According to SCAN, a sheet of Bi3SbTe6 has a CBM depth below vacuum of 4.38 eV.
According to DFT-r2SCAN, the (001) surface of rock-salt YbS (Fm-3m) (11.3 Å film) (remark: 4f levels left out) has a CBM depth below vacuum of 2.43 eV.
At the rev-vdW-DF2 level, a 2D form of ordered W0.5Mo0.5O3 (Pm, no. 6) (number of layers: 2) (remark: doubtful) shows a CBM depth below vacuum of 8.37 eV.
According to PBEsol+D3, a thin film exposing the (11-20) face of BeSiP2 (around 11 Å in thickness, indices relative to the ordered structure's axes) has a CBM depth below vacuum of 5.06 eV.
According to r2SCAN+rVV10, a sheet of WSeTe (P63mc) (3 layers) (remark: doubtful) has a CBM depth below vacuum of 3.23 eV.
At the PBE+D3(BJ) level, a (11-20)-oriented surface of GaInAsBi (P3m1, no. 156) (8.7 Å thin film) shows a CBM depth below vacuum of 3.77 eV.
According to DFT (LDA), O substituting for F (1-fold site) in a sheet of VF4 (6.25% O) has a CBM depth below vacuum of 7.31 eV.
At the r2SCAN0 level, a (0 1 0)-oriented surface of Sc4AlGaN6 (scandium aluminum gallium nitride) (C2/m, no. 12) (9.2 Å thin film) shows a CBM depth below vacuum of 1.43 eV.